Computed values

formula, space group, system, functional, δ_IS(¹²¹Sb) [mm/s]
Y₅SbTe₄, "I4/m, no. 87", element: Sb, "r²SCAN+rVV10, calibrated", 1.79